We ran r²SCAN on YInAl₄N₆ [#8] and found that its volume is 12.1 Å³ per atom. We ran MACE-MPA-0 (machine-learned potential) on ordered W₀.₂₅Mo₀.₇₅N [#187] and found that its elastic stiffness coefficient c44 is 195.0 GPa, its Voigt-Reuss-Hill Poisson ratio ν_VRH is 0.289, its isotropic aggregate VP is 8.026 km/s, its vt (polycrystal) is 4.370 km/s and its Debye characteristic temperature from elastic data is 675.0 K.